PBE predicts that WPtGe2 in Fm-3m has a lowest zone-center optical phonon frequency (negative if imaginary) of 122.1 cm-1. PBEsol gives alpha-AlF3 in R-3c (at 5 GPa) a lowest zone-center optical phonon frequency (negative if imaginary) of 176.7 cm-1, a Tr(κ_L)/3 at 300 K of 22.90 W/m-K, an in-plane (⊥ c) lattice thermal conductivity at 300 K of 19.08 W/m-K, a κ_L,c(300 K) of 30.55 W/m-K and an average lattice thermal conductivity of the isotopically pure crystal at 300 K of 22.90 W/m-K. In the lab, AlF3 (phase not stated) shows a thermal conductivity of 0.31 W/(m K) (cross-plane, 0.194-0.544 um film on sapphire). SevenNet-0 (machine-learned potential) predicts that CrB-type niobium monoboride (-0.5% [010] uniaxial strain) has a lowest zone-center optical phonon frequency (negative if imaginary) of 131.4 cm-1. PBEsol predicts that LiZnP in F-43m (-1% uniaxial strain along [001]) has a lowest zone-center optical phonon frequency (negative if imaginary) of 237.7 cm-1, a Tr(κ_L)/3 at 300 K of 10.07 W/m-K, an in-plane (⊥ c) lattice thermal conductivity at 300 K of 10.09 W/m-K, a κ_L,c(300 K) of 10.02 W/m-K and an average lattice thermal conductivity of the isotopically pure crystal at 300 K of 10.29 W/m-K.